First-principles data

The 119Sn Mössbauer spectrum of YMgSn3 [Pbcm] was studied in r2SCAN, where its mean isomer shift δ with respect to CaSnO₃ or SnO₂ equals 2.25 mm/s.